Computed values

RhPd3Pt8 [P1] | r²SCAN | magnitude of the Rh spin magnetic moment with spin-orbit coupling: 0.79 Bohr magnetons | magnitude of the Pd spin magnetic moment with spin-orbit coupling: 0.20 Bohr magnetons | magnitude of the Pt spin magnetic moment with spin-orbit coupling: 0.23 Bohr magnetons | total spin moment (SOC included): 3.15 μB per formula unit